Crystal, System, Method, Remark, Initial-state In 1s binding-energy shift (relative to its element's mean in the defect-free film) [eV]
a-InGaZnO4 at a low density of 5.53 g/cm³, "In atom (neighbours O at 2.09, 2.09, 2.12, 2.13 and 2.29 Å; nearest metal Zn at 3.00 Å), melt-quench model no. 1, without defects", r2SCAN, not checked against measurements; a learned potential made the glass, 0.18